DFT results

| Compound | Method | Remark | Electron barrier height [eV] | Hole barrier height [eV] |
|---|---|---|---|---|
| fcc Cu (110)/tetragonal NbO<sub>2</sub> (100) | r2SCAN+rVV10 with HSE06 band edges | this method failed a lab check: a barrier's change between two metals on one substrate | 0.580 | 0.937 |